Calculated properties

Ba2Zn (No. 139)
functional: rev-vdW-DF2
magnetic moment per atom: 0.0 μB per atom